* the gas-phase dissociation NbCl5(OH2) → NbCl5 + H2O: B2GP-PLYP-D3(BJ)//ωB97X-D3(BJ) (remark: not checked against measurements) bond dissociation energy D_0 0.63 eV
* cleavage of the WCl₂–Cl bond in gas-phase WCl₃: PBE0-D3(BJ)//ωB97X-D3(BJ) (remark: not checked against measurements; a ground state's spin is unsure) bond dissociation energy D_0 4.44 eV
* separation of gas-phase Sn(CF₃) into neutral Sn and CF₃ fragments: PBE0-D3(BJ)//ωB97X-D3(BJ) (remark: not checked against measurements; an atom's spin-orbit lowering may be too small) bond dissociation energy D_0 2.19 eV
* the gas-phase dissociation WPhCl5 → WPhCl4 + Cl: ωB97M-V//ωB97X-D3(BJ) (remark: not checked against measurements) bond dissociation energy D_0 1.61 eV